formula & symmetry & system & theory & result \\
\hline
AgAl$_2$As$_2$InS$_2$ & P$\bar{4}$m2 & - & G0W0 with spin-orbit coupling & theoretical band-gap energy 1.9 eV \\
BaMg$_2$N$_6$SrTa$_2$ & Pmmn & - & PBEsol & formation energy per atom -1.2 eV/atom \\
Cs$_2$IN$_3$ & P4/mbm & C-for-N substitution (C$_{\mathrm{N}}$) & the study of a defect (r²SCAN+rVV10, against HSE06's band edges) & defect formation energy at mid-gap under the most favorable growth conditions 1.61 eV \\
chalcopyrite silver aluminum sulfide & - & P-for-S substitution (P$_{\mathrm{S}}$) & r²SCAN, against HSE06's band edges & donor level below the CBM 2.69 eV; acceptor transition level of the dopant relative to the valence-band maximum 1.55 eV; distance of the deepest charge transition level from the closer band edge 1.55 eV \\
Cu$_2$O$_{11}$Ti$_5$(101) surface & P$\bar{1}$ & on: cation & r2SCAN & adsorption energy E$_{ads}$ of CO on a surface metal or metalloid cation -1.33 eV; adsorption energy E$_{ads}$ of H$_2$O on a surface metal or metalloid cation -0.99 eV; ΔΔE_ads(CO − H$_2$O) at a metal/metalloid ion site -0.33 eV \\
AsCs$_5$Se$_4$ & P2$_1$ & - & HSE06+D3 & theoretical direct band gap 2.54 eV; theoretical band gap with SOC 2.31 eV; theoretical density 4.57 g/cc; decomposition energy ΔE$_d$ (compound minus competing phases) 46 meV/atom \\
HfK$_2$Mo$_2$O$_9$ & P4$_2$/m & - & r²SCAN+U+rVV10 & volume per atom 23 Å³ per atom \\
barium germanate & P2$_1$/c & - & r2SCAN & weighted surface energy of the Wulff shape 0.55 J/m2; fraction of the Wulff shape covered by the predominant {hkl} family 41 %; flatness of the equilibrium crystal shape 1.55; equilibrium crystal shape (ECS) elongation 1.04; equilibrium crystal shape (ECS) sphericity Ψ 0.84; formation energy of a 5 nm nanoparticle -2.395 eV/atom \\
Nb2W7C8O2 & R3m & (10-11) surface & r2SCAN & E$_{surf}$ 3.1 J/m2 \\
Al$_2$GeMgP$_4$ & I$\bar{4}$ & - & HSE06 & theoretical direct band gap 2.12 eV; theoretical band gap with SOC 1.95 eV \\
N$_5$Si$_4$ & C2/m & compare: mixture & LDA against the same mixture relaxed again & ΔE$_{LDA}$ vs. competing-phase mixture 80 meV/atom \\
CuInS$_4$Ta$_2$(0001) surface & P3m1 & - & r²SCAN+rVV10 & E$_{surf}$ 0.4 J/m2 \\